Calculations on the reaction AlH(CH3)2* → AlH(CH3)* + CH3* on Al/Ni-terminated NiAl(110) precovered with 3.0 (EtCp) per nm² (1.64 nm² cell) with rev-vdW-DF2 (remark: the saddle has no imaginary mode on a rigid slab) yield a Al-C distance in the transition state (breaking bond) of 2.85 Å, a net Bader charge on the adsorbate in the transition state of -0.08 e and a zero-point correction to the forward barrier of -0.03 eV.

Calculations on the reaction Al(CH3CH(CH2)CH3)2(Cp)* → Al(CH3CH(CH2)CH3)2* + (Cp)* on Al/Cu-terminated η2-CuAl(001) (axes b < c < a) with rev-vdW-DF2 yield a Al-C distance in the transition state (breaking bond) of 2.74 Å, a magnitude of the transition state's imaginary frequency (rigid slab) of 25 cm-1, a net Bader charge on the adsorbate in the transition state of -0.36 e and a zero-point correction to the forward barrier of 0.03 eV.

With rev-vdW-DF2, we obtain for the reaction AlH(CH3)2* → AlH(CH3)* + CH3* on Al-terminated Al3Ta(110) precovered with 17.2 Al per nm² (1.4 nm² cell) (remark: the barrier may be too high, as the path starts above the reactants' lowest state) a Al-C distance in the transition state (breaking bond) of 2.49 Å, a magnitude of the transition state's imaginary frequency (rigid slab) of 93 cm-1, a net Bader charge on the adsorbate in the transition state of -0.90 e and a zero-point correction to the forward barrier of -0.02 eV.

With rev-vdW-DF2, we obtain for the decomposition of AlH(CH3)2* to AlH(CH3)* + CH3* on CH2CHCH2-covered Al/Ir-terminated IrAl(110) at 2.9 CH2CHCH2/nm² (1.02 nm² cell) (remark: the barrier may be far too high, as the path may not begin at the reactant's lowest pose) a Al-C distance in the transition state (breaking bond) of 3.11 Å, a magnitude of the transition state's imaginary frequency (rigid slab) of 107 cm-1, a net Bader charge on the adsorbate in the transition state of 0.35 e and a zero-point correction to the forward barrier of -0.01 eV.

With rev-vdW-DF2, we obtain for the dissociation of adsorbed Al(CH3CH(CH2)CH3)F into adsorbed AlF and CH3CH(CH2)CH3 on Al-terminated Ni2Al3(10-11) a Al-C distance in the transition state (breaking bond) of 2.62 Å, a magnitude of the transition state's imaginary frequency (rigid slab) of 71 cm-1, a net Bader charge on the adsorbate in the transition state of -1.05 e and a zero-point correction to the forward barrier of -0.03 eV.